Simulation summary

gaseous AlF(NH2)2, name: diamidofluoroaluminium | ωB97M-V//ωB97X-D3(BJ) | N 2p share of the orbital emptied by vertical ionization 99 % | root-mean-square radius of the orbital emptied by vertical ionization 1.9 Å
gaseous SiH2(NEt2)2, name: bis(diethylamino)silane (BDEAS) | ωB97M-V//ωB97X-D3(BJ) | N 2p share of the orbital emptied by vertical ionization 71 % | H 1s share of the orbital emptied by vertical ionization 12 % | C 2p share of the orbital emptied by vertical ionization 11 % | root-mean-square radius of the orbital emptied by vertical ionization 2.2 Å
gaseous SnCl(NH2)2, name: diamidochlorotin | ωB97M-V//ωB97X-D3(BJ) | N 2p share of the orbital emptied by vertical ionization 36 % | Sn 5s share of the orbital emptied by vertical ionization 25 % | Sn 5p share of the orbital emptied by vertical ionization 24 % | Cl 3p share of the orbital emptied by vertical ionization 10 % | share of the orbital emptied by vertical ionization that lies outside the free atoms' occupied shells 4 % | root-mean-square radius of the orbital emptied by vertical ionization 2.0 Å
gaseous GaF2(NH2), name: amidodifluorogallium | ωB97M-V//ωB97X-D3(BJ) | N 2p share of the orbital emptied by vertical ionization 92 % | Ga 4p share of the orbital emptied by vertical ionization 4 % | root-mean-square radius of the orbital emptied by vertical ionization 1.1 Å
gaseous NF2, name: nitrogen difluoride | ωB97M-V//ωB97X-D3(BJ) | N 2p share of the orbital emptied by vertical ionization 67 % | F 2p share of the orbital emptied by vertical ionization 32 % | root-mean-square radius of the orbital emptied by vertical ionization 1.1 Å
gaseous Ti(NH2)4, name: tetraamidotitanium | ωB97M-V//ωB97X-D3(BJ) | N 2p share of the orbital emptied by vertical ionization 93 % | Ti 3d share of the orbital emptied by vertical ionization 6 % | root-mean-square radius of the orbital emptied by vertical ionization 1.9 Å